DFT results

[PET-OMat-S (machine-learned potential)] TaTiSiGe [Pm]: polycrystalline shear modulus in the Voigt-Reuss-Hill approximation = 74.79 GPa, isotropic Young's modulus in the Voigt–Reuss–Hill (VRH) scheme = 193.9 GPa, Poisson's ratio (Hill) = 0.296, longitudinal sound velocity vl (polycrystalline) = 5.460 km s⁻¹, polycrystalline shear wave velocity = 2.937 km s⁻¹, ΘD (elastic) = 389.2 K
[DFT (PBE)] PdCo2RuGe2 [P-6m2], under 10 GPa pressure (remark: doubtful): average DOS within approximately ±0.2 eV of the Fermi level = 1.080 states/eV per atom, spin polarization near EF = -39.55 %, highest spin magnetic moment among all atomic sites = 0.864 μB
[TPSS] Nb2BAs [P63/mmc]: average DOS within approximately ±0.2 eV of the Fermi level = 0.305 states/eV per atom
[DFT (PBEsol)] Sr2PbTiO6 [P4mm], +0.5% uniaxial strain along [100]: conduction-band effective mass = 0.30 mₑ
[DFT (PBEsol)] PtBi2 [P-3m1], P-3m1 starting geometry (remark: doubtful: it includes the strain energy of another functional's geometry): ΔE relative to Pa-3 = 38.59 meV atom⁻¹
[DFT (PBE)] CrIr3 [Pm-3m]: cell parameter a = 3.815 Å, density ρ = 18.79 g/cm^3, ⟨dNN⟩ = 2.698 Å [expt.: a = 3.801 Å (α', ordered Cu3Au type)]
[GW (G₀W₀@PBE)] ordered Hf0.25Zr0.75O2 [P-4m2]: calculated band-gap energy = 5.64 eV
[DFT (PBE)] SnO, two-dimensional (2D) nanosheet: cell parameter a = 3.834 Å, ⟨dNN⟩ = 2.249 Å, thickness d from the bottommost to the topmost atom = 2.354 Å